DFT results

scalar-relativistic PBE0 run on two-atom system of uncharged Ag and I in free space, lowest state found, E(AB) − E(A) − E(B) (remark: not checked against measurements) finished: interaction energy at a separation of 2.4 Å = -2.491 eV
dielectric-dependent r²SCAN hybrid on r²SCAN geometries run on Si in Fd-3m, cubic, Sn_Si at the 60° perfect dislocation, Burgers vector 1/2⟨110⟩, line along ⟨110⟩, glide plane (111), core structure: glide set, with a 5/7 ring and its core atoms paired along the line, one defect per 15.4 Å of line (remark: the same calculation in r2SCAN missed its lab check) finished: defect–dislocation binding energy for q = 0, positive for attraction = 0.82 eV
r²SCAN+rVV10 run on (Mg, O)-codoped zb-Al0.67Sc0.33N (Mg on 8.33% of cation sites, O on 8.33% of anion sites), cell and ions relaxed to zero stress, single Al28Sc16Mg4N44O4 SQS cell finished: average volume per cation = 23.54 Å3
ωB97M-V//r²SCAN+rVV10 run on methylated amorphous SiO2 (a model of SiOCH), with 2.8 Si-CH3 and 1.4 OH per nm², reaction O-H* + Ru(cymene)(chd) → O-Ru(cymene)(chd·H)* (Ru(cymene)(chd) = (1,3-cyclohexadiene)(p-cymene)ruthenium) at a full inhibitor layer of acetic acid (bound by AcOH + OH* → C2H3O2* + H2O; 0.7 per nm²), 1.45 nm² cell (remark: not checked against measurements; one patch of a glass that a learned potential made; the slab may have a lower form) finished: reaction energy to the adsorbed products, relative to the separated reactants = -0.42 eV
HSE06 on r²SCAN geometries run on non-crystalline InGaZnO4, O atom (bonded to 2 In, 1 Ga and 1 Zn; to 1 In, 1 Ga and 1 Zn without the defect; 3.30 Å from the defect) at interstitial H (charge -1; as a hydroxyl; nearest metals Ga at 2.2 Å, Zn at 2.4 Å, Ga at 2.4 Å, In at 2.9 Å and Ga at 3.0 Å) (remark: such values missed their lab check; a learned potential made the glass; metals trap two of the electrons, and in HSE06 such forms are almost never as stable as charge +1; includes a lasting rearrangement of the glass) finished: NQCC C_Q for ¹⁷O = 2.39 MHz
DFT-PBEsol run on Fe in Im-3m, in tension along [111], other stresses relaxed finished: net magnetic moment M per 1-atom cell at tensile strain ε = 0% = 2.1 Bohr magnetons, net magnetic moment M per 1-atom cell at tensile strain ε = 1% = 2.11 Bohr magnetons, net magnetic moment M per 1-atom cell at tensile strain ε = 2.5% = 2.12 Bohr magnetons, net magnetic moment M per 1-atom cell at tensile strain ε = 5% = 2.16 Bohr magnetons, net magnetic moment M per 1-atom cell at tensile strain ε = 7.5% = 2.2 Bohr magnetons, net magnetic moment M per 1-atom cell at tensile strain ε = 10% = 2.23 Bohr magnetons
LAK ΔSCF on r²SCAN geometries run on amorphous In-Ga-Zn-O (In:Ga:Zn = 4:2:3), In atom (neighbours O at 2.08, 2.11, 2.14, 2.14 and 2.24 Å; nearest metal In at 3.19 Å), quenched, defect-free, sample ID 3 (remark: not checked against measurements; a learned potential made the glass) finished: In 3d core-level binding energy shift relative to the In average in the defect-free film = 0.00 eV
HSE06 on r²SCAN geometries run on non-crystalline Ga2O3, Ga atom (bonded to 5 O; 2.31 Å from the defect) at interstitial H (charge +1; as a hydroxyl; nearest metals Ga at 2.3 Å, Ga at 2.4 Å, Ga at 2.4 Å, Ga at 2.8 Å and Ga at 3.0 Å) (remark: such values missed their lab check; a learned potential made the glass) finished: ⁷¹Ga QCC (C_Q) = 15.9 MHz
ωB97M-V/SMD//B3LYP-D4 with 12 explicit outer waters run on reaction [WO(OH)2(H2O)3]²⁺ ⇌ [WO2(OH)(H2O)3]⁺ + H⁺ in aqueous solution (remark: this method missed its lab check; the method's mean absolute error on like measurements is 1.6 log units) finished: dissociation constant (pKa, 25 °C) = -6.0, standard reaction free energy ΔG° at 25 °C = -34.3 kJ/mol
rev-vdW-DF2 run on MoHF4/Mo(110) (remark: some starts fell apart, so it may be short-lived) finished: sum of net atomic Bader charges over the adsorbate = -1.41 e, work-function difference between the surface with and without the adsorbate, one adsorbate per 1.12 nm² = 0.91 eV, highest unscaled harmonic adsorbate frequency ω_max = 1485 cm⁻¹
scalar-relativistic Hartree-Fock run on an isolated pair of neutral Hf and Ta atoms, lowest electronic state found, relative to the separate atoms (remark: not checked against measurements) finished: interaction energy at a separation of 0.9 Å = 437.3 eV, interaction energy at a separation of 1 Å = 261.1 eV
DFT-r2SCAN run on amorphous InZnO_x (In/Zn = 1/1), O atom (bonded to 3 In and 1 Zn; 3.93 Å from the defect) at an O vacancy holding two H (charge 0; as two H on metals; the missing O was bonded to 4 In; nearest metals In at 2.1 Å, In at 2.2 Å, In at 2.2 Å, In at 2.3 Å and Zn at 3.5 Å) (remark: such values missed their lab check; a learned potential made the glass) finished: NQCC C_Q for ¹⁷O = 1.57 MHz, electric-field-gradient (EFG) asymmetry η = 0.12
vdW-DF2 run on H2/(2×2)-O/Ir(111) with a quarter monolayer of fcc-site O, coverage 0.98 per nm², reacted: split into 2 × H (on Ir), 1 H-H bond opened (remark: not checked against measurements) finished: adsorption energy of the reacted state relative to the gas-phase molecule (negative if exothermic) = -0.11 eV
DFT-PBEsol run on polar orthorhombic Hf0.5Zr0.5O2 (S.G. 29, Pca21), 1.56% O site vacancies, uncompensated, biaxially strained (+2%) (001) film, one Hf16Zr16O63 special quasi-random supercell, monodomain state, direction 1 the long axis and direction 3 the polar axis, with P measured from fluorite (remark: not checked against measurements) finished: stiffness coefficient C44 = 82 GPa, stiffness coefficient C55 = 72 GPa, stiffness coefficient C66 = 106 GPa
ωB97M-V//ωB97X-D3(BJ) run on the gas-phase ion-pair formation e⁻ + MnH(CO)3 → Mn(CO)3⁺ + H⁻ + e⁻ (remark: not checked against measurements; unsure, as CCSD(T) disagrees; a ground state's spin is unsure) finished: 0 K thermochemical threshold energy = 8.07 eV
PBEsol (partly with r²SCAN force constants) + T-matrix and Boltzmann transport run on wurtzite GaN in P6_3mc, hexagonal, point defect O_i, defect charge -2, conc. 1E20 cm-3, w/o free-carrier scattering, directional avg. (remark: the same calculation in r2SCAN missed its lab check on dopants that give free carriers; the defect's scattering is probably a little low) finished: lattice thermal conductivity κ_L at 200 K = 131 W/(m K), lattice thermal conductivity κ_L at 400 K = 74.5 W/(m K), lattice thermal conductivity κ_L at 600 K = 54.6 W/(m K)
r²SCAN+rVV10 on rescaled r²SCAN geometries run on TiN in Fm-3m, interstitial I, most stable site, I takes a site of N and pushes that atom out, I next to 6 Ti and 13 N, host N displaced off the lattice sites, I taken from HI with release of H2 (remark: not checked against measurements; the small cell strains the interstitial, raising its energy) finished: heat of solution without zero-point correction = 14.99 eV, zero-point-corrected dissolution energy (zero-point term from r²SCAN) = 15.03 eV
r²SCAN+rVV10 run on OH-terminated amorphous Al2O3 (7.2 OH nm⁻²), full inhibitor layer of butylphosphonic acid (bound by BuPO3H2 + OH* → PC4H10O3* + H2O), 5.4 molecules per nm² in a 1.11 nm² surface cell (remark: one patch of a glass that a learned potential made; the slab has a lower form) finished: widest pinhole diameter upon removal of the most weakly adsorbed molecule = 0.1 Å
rev-vdW-DF2 run on detachment of the C(CHCH3)CHCHCHCH ring from Ru(cyclo[C(CHCH3)CHCHCHCH])* on Ru(0001), with both the ring and Ru remaining adsorbed (remark: the barrier may be too low, as DFT didn't follow the whole path) finished: d_TS(Ru-C), breaking bond = 2.54 Å, magnitude of the TS imaginary frequency with the slab atoms held fixed = 74 cm⁻¹, net Bader charge on the adsorbate in the activated complex = -0.51 e, ZPE correction to E_a,fwd = 0.02 eV
ωB97M-V//r²SCAN+rVV10 run on bare a-HfO2, reaction Hf* + 4 Hhfac(g) → Hf vacancy holding 4 H + Hf(hfac)4(g) at a top Hf atom (originally bonded to 5 O), cell area 1.19 nm² (remark: r2SCAN+rVV10 missed its lab check on which materials etch; one patch of a glass that a learned potential made) finished: overall energy of reaction per atom etched = -4.69 eV
ωB97M-V//ωB97X-D3(BJ) run on gaseous AlCl2(dmp), name: dichloro(3-dimethylaminopropyl)aluminium finished: C 2p character of the vertically ionized orbital = 58 %, Cl 3p character of the vertically ionized orbital = 20 %, H 1s character of the vertically ionized orbital = 7 %, N 2p character of the vertically ionized orbital = 4 %, root-mean-square orbital radius r_rms of the electron removed by vertical ionization = 2.0 Å
DFT-r2SCAN run on amorphous In-Ga-Zn oxide (In:Ga:Zn = 10:1:1), 12 non-hydroxyl O atoms (those within 4 Å of the defect) at interstitial H (charge +1; as a hydroxyl; nearest metals In at 2.6 Å, In at 2.6 Å, In at 3.0 Å, In at 3.1 Å and In at 3.2 Å) (remark: not checked against measurements; a learned potential made the glass; includes a lasting rearrangement of the glass; without the cell's charged background, about 0.2 eV higher per unit of positive charge) finished: mean O 1s ΔBE (initial state, same atoms, defective minus defect-free) = 0.05 eV
rev-vdW-DF2 run on the reaction SiI3N(CH3)2* → N(CH3)2* + SiI3* on Si-terminated C49-TiSi2(021) (axes a < c < b) (remark: this method missed its lab check; only an estimate, as no saddle converged) finished: activation barrier relative to the adsorbed reactant = 1.31 eV, transition-state energy relative to the gas-phase reactant = 0.41 eV
rev-vdW-DF2 on r²SCAN+rVV10 geometries run on lone ruthenium adatom on suspended monolayer 1H-WSe2 with one W and three of its coordinating Se atoms missing, cut from the upper surface (remark: the same calculation in r2SCAN+rVV10 missed its lab check) finished: binding strength at the deepest site, measured from the isolated atom (positive if bound) = 7.47 eV, transition-state energy relative to the isolated atom, for passage through the sheet = -6.29 eV, energy of the lowest-energy site referenced to the adatom on the pristine sheet = -4.96 eV, energy of the penetration transition state referenced to the adatom on the pristine sheet = -3.78 eV